DFT results

crystal & space group & case & method & remark & result & measured \\
\hline
Ti4TaW3C4 & Cm & - & PET-MAD-S 1.6 (machine-learned potential) & without LO-TO splitting & top optical phonon 733 cm⁻¹ & - \\
CrKSe$_{2}$ & R3m & on the lattice of KTiSe2 & LDA & - & largest spin moment on one atom 2.775 μB & - \\
ordered GaSb$_{0.5}$As$_{0.5}$ & P-4m2 & +2.25% shear strain between [100] and [001] & PBEsol & doubtful: the gap is so narrow that the bands may be crossed or inverted & calculated smallest direct gap 0.137 eV & unstrained GaSb0.5As0.5 (alloy, F-43m): band gap 0.81 eV \\
W2MoO9 & Cmmm & - & PET-MAD-S 1.6 (machine-learned potential) & - & shear modulus (Hill average) 110.6 GPa; Young's modulus (Hill average) 271.9 GPa & - \\